r²SCAN+D3(BJ)-ATM predicts that substitutional Ga on the Sn site (Ga_Sn) in HfSnO4 (P-421m) (1 out of 4) has a largest atomic spin magnetic moment of 0.141 μB. SCAN predicts that K3CrO8 (I-42m) has a largest atomic spin magnetic moment of 1.249 μB.